Calculated properties

Crystal; Symmetry; System; Functional; Remark; Result
cubic boron nitride; F-43m, no. 216; point defect H_i, charge-state-specific ground-state geometry; HSE06; not checked against measurements; "relaxation volume for q = +1, EF at the VBM 4.0 Å³; relaxation volume (charge state +1, electron reservoir at the CBM) 4.5 Å³; lower bound over defect orientations of the formation energy change per unit tensile biaxial strain in the (001) plane, charge +1, Fermi level at VBM -173 meV/%; (dE_f/dε_∥)_max over orientations, (001) biaxial strain, tension positive, q = +1, EF = E_VBM -127 meV/%; rate of change of the formation energy with uniaxial-stress tensile strain along [110], q = +1, Fermi energy at the valence band edge, lowest value over orientations -150 meV/%; upper limit over orientations of the formation energy vs. tensile strain slope, uniaxial stress along [110], charge +1, Fermi energy at the valence band edge -25 meV/%"
cubic indium oxide; -; point defect Sc_In, charge-state-specific ground-state geometry; HSE06; not checked against measurements; "relaxation volume for q = +1, EF at the VBM -0.6 Å³; relaxation volume (charge state +1, electron reservoir at the CBM) 5.4 Å³"
beta-Ga2O3; C2/m; N on O's site next to Si on Ga's site, in its lowest form at each charge; DD-r²SCAN; not checked against measurements; "V_rel (q = 0) -3.0 Å³; rate of change of formation energy with (001) in-plane biaxial tensile strain at charge 0 32 meV/%; formation energy change per unit tensile strain under [100] uniaxial stress, defect charge 0 -22 meV/%"
rutile tin dioxide; P42/mnm, no. 136; point defect Si_Sn, charge-state-specific ground-state geometry; DD-r²SCAN; not checked against measurements; "V_rel (q = 0) -13.6 Å³; rate of change of formation energy with (001) in-plane biaxial tensile strain at charge 0 181 meV/%; formation energy change per unit tensile strain under [100] uniaxial stress, defect charge 0 36 meV/%"